r²SCAN predicts that W5RhIr6 (space group #71) has a formation enthalpy of -0.27 eV per atom. r²SCAN predicts that Cu6AuZn12 (space group R-3) has a formation enthalpy of -0.09 eV per atom. r²SCAN gives Mg6Ni16As7 (space group #225) an electric field gradient (EFG) Vzz at magnesium nuclei of 0.46 ×10²¹ V/m², a ηQ(Mg) of 0.00, an abs(CQ) for Mg of 2.21 MHz and a highest zero-field quadrupole resonance frequency of the Mg nuclei of 0.662 MHz. r²SCAN+rVV10 shifted to the HSE06 gap gives K2VSe3 (space group P-1) a n (λ = 589 nm, E at 13° to a) of 2.20, a refractive index at 589 nm for light polarized at 35° to b of 2.46 and a n (λ = 589 nm, E at 28° to c) of 2.75.